PBEsol run on NaAgH₃ (I4/mmm) finished: V/N = 10 A^3/atom